Calculated properties

Formula & Space group & Case & Functional & Remark & Result & measured \\
\hline
Ti3MoC3N & Cm & - & HSE06 hybrid DFT & - & theoretical E_gap 0.00 eV & - \\
CsAgSe4 & P2_12_12_1 & (100)-oriented surface, 8.6-Å-thick slab & DFT (PBEsol) & - & electron affinity χ 3.78 eV & - \\
TaCo4Cu & F-43m & neutral Cu-on-Co antisite, 24-atom cell & optB86b-vdW & - & electronic density of states near the Fermi level (within about 0.4 eV) 1.229 states/eV per atom; DOS spin polarization near EF -39.01 %; total magnetic moment per cell 9.183 μB; maximum site-projected spin moment 0.751 μB & - \\
AgCu2PSe4 & I-42m & (100)-oriented surface, 14.3-Å-thick slab & DFT-LDA & - & ionization potential (IP) 5.37 eV & - \\
A15 niobium stannide & - & Ag_Sn defect, site fraction 1/8 & MACE-MPA-0 (machine-learned potential) & - & substitutional energy 1.74 eV & - \\
indium monoarsenide (InAs) & P4_2/mnm & - & r2SCAN+D3(BJ) & - & theoretical E_gap 0.20 eV & InAs (F-43m): band gap 0.36 eV (300 K) \\
Sc2Co3Ga & P6_3/mmc & (10-10)-oriented surface, 4.3-Å-thick slab & HSE06 hybrid DFT & - & WF 3.34 eV & - \\
Li8Pb3 & C2/m & (110)-oriented surface, 12.1-Å-thick slab & r2SCAN+rVV10+SOC & - & theoretical E_gap 0.00 eV & - \\
CdPbAsSb & I212121 & - & PET-MAD-S 1.6 (machine-learned potential) & - & ΔEf -0.01 eV atom⁻¹ & - \\
W2OsTe4 & P-1 & - & PBEsol+U & - & theoretical E_gap 0.37 eV & - \\
TaNb2AsP2 & Imm2 & neutral As_i defect, 48-atom host supercell & OFR2 & - & theoretical electronic gap between occupied and empty levels 0.000 eV & - \\
CaCo3V4O12 & Im-3 & neutral Co_V defect, supercell size: 40 atoms, reference: pure elements & AM05 & doubtful: it includes the strain energy of another functional's geometry & formation enthalpy 3.98 eV & - \\